DFT results

Crystal	Symmetry	Case	Theory	Remark	Result
Ru8SiGe3	P-6m2	-	PBE	doubtful: the average over energy may be far from the value at the Fermi level itself, and can even change the other way	DOS near EF (about ±0.4 eV) 1.212 states/eV per atom
hexagonal BaSr₂Cl₆	P-6	-3% (0001) biaxial strain	r2SCAN	doubtful	mh* (harmonic average over directions) 1.336 m_e